Computed values

Crystal	Symmetry	Theory	Remark	Energy of mixing from Co3Ge4 and Co3Si4 in the C2/m structure [meV/atom]
monoclinic Co3SiGe3	Cm, no. 8	LDA	doubtful: it includes the strain energy of another functional's geometry	6.632